CCa2Fe2Pb2 (C2/m) by PET-OMAD-S (machine-learned potential) -> volume 19.6 Å³/atom
AlFeGa (I4mm) by WC (remark: without LO-TO splitting) -> top optical phonon 378 cm-1
FeH3Na (P63/mmc), parallel spins by LDA -> volume 9.3 Å³/atom
Mg2Pd2Ga (Immm) by LDA -> calculated band gap 0.00 eV